Simulation summary

According to r2SCAN, Zn2TiF8 [C2/m] has an electron effective mass m* of 8.70 m_0.

According to r2SCAN, NbSb3O8 [Pc] has an electron effective mass m* of 0.68 m_0.